{"formula": "1.3×10²¹ cm⁻³ P-doped SiC (polytype 4H, P63mc, Si-site dopant fraction 2.78%)", "case": "periodic array of neutral dopants, site beside 4 C (quasi-cubic), at the undoped r2SCAN lattice, site symmetry 3m, no spin-orbit coupling", "xc": "LAK on r2SCAN geometries", "remark": "not checked against measurements; another form is close in energy, and other methods may prefer it", "free-electron-to-donor ratio n/ND": 1}
{"formula": "a-GaZnO (Ga:Zn = 2:1)", "case": "O atom (of those within 4 Å) whose 1s level changes most at an O vacancy holding one H (charge -1; with two electrons trapped on metals)", "xc": "LAK ΔSCF on r2SCAN geometries", "remark": "not checked against measurements; a learned potential made the glass; some sites include a lasting rearrangement of the glass; most sites are probably less stable than at charge +1", "dispersion (1 s.d.) of oxygen 1s core-level shifts among 6 sites [eV]": 0.57}
{"formula": "AlP", "sg": "F-43m", "case": "shifted antiphase boundary on (110), after sliding sideways from the ideal structure, repeated every 30 Å", "xc": "r²SCAN", "remark": "not checked against measurements", "calculated band gap of the unfaulted crystal [eV]": 1.925}
{"formula": "AlN(10-10), with one OH on each top Al and one H on each top N, after adsorbing 6.5 HF per nm²", "case": "0.93 nm² cell", "xc": "r2SCAN+rVV10", "remark": "a rebuilt layer, which a real surface needn't reach; the starting surface has a lower form", "mean atoms-in-molecules (AIM) charge by Bader partitioning for added H with N coordination number 1 [e]": 0.37, "average H–N distance for added H with 1 bonded N neighbours [Å]": 1.017}